AlF3 (amorphous), top Al atom (originally bonded to 5 F) carrying 3 NMe2 (the surface has 3 F fewer), 1.39 nm² cell
functional: r²SCAN+rVV10
remark: one site of one small amorphous model
Bader charge of the Al atom: 2.52 e
total Bader charge of the ligands: -2.35 e
outward displacement of the Al atom: 0.73 Å
length of the Al atom's shortest bond to the surface: 1.78 Å
number of the Al atom's remaining bonds to the surface: 1

F-covered amorphous Al2O3 (7.2 F atoms/nm²), top Al atom (originally bonded to 2 O and 2 F) carrying 2 HCOO (the surface has 2 F fewer), 1.11 nm² cell
functional: r²SCAN+rVV10
remark: a state may be metastable; one patch of a glass that a learned potential made; the surface is metastable, as it has a lower form
Bader charge of the Al atom: 2.60 e
total Bader charge of the ligands: -1.74 e
outward displacement of the Al atom: 0.39 Å
length of the Al atom's shortest bond to the surface: 1.74 Å
number of the Al atom's remaining bonds to the surface: 2